DFT results

r2SCAN with spin–orbit coupling predicts that TiMnRh2 intermetallic (space group P4/mmm) has a MAE/V of 0.071 MJ/m³, a magneto-crystalline anisotropy energy E_MCA of 0.025 meV per magnetic atom, an anisotropy field Ba of 0.18 T, a magnetic hardness parameter of 0.30 and a theoretical limit of the magnetic energy product (BH)_max of 116 kJ/m³. r2SCAN with spin–orbit coupling predicts that Zr5Mn4Pt intermetallic (space group P4/mmm) has a MAE/V of 0.50 MJ/m³ and a magneto-crystalline anisotropy energy E_MCA of 0.15 meV per magnetic atom. r2SCAN with spin–orbit coupling predicts that Sc4Co2Ga5 intermetallic (space group P2/m) has a MAE/V of 0.050 MJ/m³ and a magneto-crystalline anisotropy energy E_MCA of 0.030 meV per magnetic atom. r2SCAN with spin–orbit coupling predicts that NbNiPt5 intermetallic (space group P4/mmm) has a MAE/V of 0.15 MJ/m³ and a magneto-crystalline anisotropy energy E_MCA of 0.10 meV per magnetic atom. r2SCAN with spin–orbit coupling predicts that Hf3Co8Ni intermetallic (space group R3m) has a MAE/V of 1.20 MJ/m³, a magneto-crystalline anisotropy energy E_MCA of 0.15 meV per magnetic atom, an anisotropy field Ba of 3.8 T, a magnetic hardness parameter of 1.56 and a theoretical limit of the magnetic energy product (BH)_max of 124 kJ/m³. r2SCAN with spin–orbit coupling predicts that sodium gadolinium mercury fluoride (NaGdHgF6) (space group P3) has a MAE/V of 0.17 MJ/m³ and a magneto-crystalline anisotropy energy E_MCA of 0.12 meV per magnetic atom. r2SCAN with spin–orbit coupling gives Fe13Co3 intermetallic (space group Amm2) a MAE/V of 0.019 MJ/m³ and a magneto-crystalline anisotropy energy E_MCA of 0.0014 meV per magnetic atom. r2SCAN with spin–orbit coupling predicts that Hf2MnPd9 intermetallic (space group P4/mmm) has a MAE/V of -0.17 MJ/m³ and a magneto-crystalline anisotropy energy E_MCA of -0.20 meV per magnetic atom. r2SCAN with spin–orbit coupling gives Hf2VPt intermetallic (space group P4/mmm) a MAE/V of -4.36 MJ/m³ and a magneto-crystalline anisotropy energy E_MCA of -2.0 meV per magnetic atom. r2SCAN with spin–orbit coupling gives NiPd2 (space group Pnma) a MAE/V of 0.38 MJ/m³, a magneto-crystalline anisotropy energy E_MCA of 0.097 meV per magnetic atom, an anisotropy field Ba of 2.0 T, a magnetic hardness parameter of 1.48 and a theoretical limit of the magnetic energy product (BH)_max of 43 kJ/m³. r2SCAN with spin–orbit coupling predicts that Hf4CoNi (space group I422) has a MAE/V of -2.18 MJ/m³ and a magneto-crystalline anisotropy energy E_MCA of -1.5 meV per magnetic atom. r2SCAN with spin–orbit coupling gives TiFeCuAl intermetallic (space group F-43m) a MAE/V of -0.090 MJ/m³ and a magneto-crystalline anisotropy energy E_MCA of -0.029 meV per magnetic atom.